Calculations on orthorhombic MgRb2I3Cl (Immm) with r2SCAN+D3(BJ)-ATM (remark: doubtful: the cell and its end members may not have kept one structure) yield an energy relative to the composition-weighted average of Rb2MgI4 and Rb2MgCl4 in their I4/mmm forms of -17.37 meV atom⁻¹.